Simulation summary

Q: What does PET-OMAD-S (machine-learned potential) give for tetragonal Zr$_{4}$TaC$_{4}$ (zirconium tantalum carbide) (space group I4/m)?
A: The K$_{0}$ is 182 GPa.

Task: estimate the PBEsol+DMFT result for tetragonal GeSc$_{2}$SiV$_{2}$ (space group I4mm).
Answer: highest long-lived on-site d-electron moment in the paramagnetic (PM) phase 0.374 Bohr magnetons, largest unscreened (instantaneous) d-shell local moment 1.927 Bohr magnetons and quasiparticle mass enhancement 1/Z 1.182

Task: estimate the r2SCAN meta-GGA result for monoclinic Sr$_{2}$AuBiO$_{6}$ (strontium gold bismuth oxide) (space group C2/m) (remark: doubtful).
Answer: effective mass of electrons 0.69 m0

Q: What does OFR2 give for tetragonal CrPd$_{5}$P (chromium palladium phosphide) (space group P4/mmm) (remark: doubtful: it includes the strain energy of another functional's geometry)?
A: The ΔH$_{f}$ is -0.32 eV atom⁻¹.

Task: estimate the MACE-MPA-0 (machine-learned potential) result for hexagonal V-Mn-Au compound V$_{2}$Mn$_{3}$Au (space group P6$_{3}$/mmc) (in the Nb$_{2}$Mn$_{3}$Au lattice).
Answer: c$_{44}$ 24.41 GPa, Poisson's ratio from the Hill-averaged bulk and shear moduli 0.297, longitudinal sound velocity v$_{l}$ (polycrystalline) 3.424 km/s, v$_{t}$ (polycrystal) 1.838 km/s and Θ$_{D}$ (elastic) 250.2 K

Task: estimate the GGA-PBEsol result for orthorhombic Cd$_{4}$SSe$_{2}$Te (space group Amm2) (pressure: 2 GPa).
Answer: V/N 27.8 Å3/atom

Task: estimate the r2SCAN meta-GGA result for NiAg2CuAl4 (space group P3m1).
Answer: V/N 15.0 Å3/atom

Q: What does evGW@r2SCAN give for monoclinic AsITe (space group P2$_{1}$/m) (+1.2% equibiaxial strain in (100))?
A: The calculated direct band gap is 1.438 eV.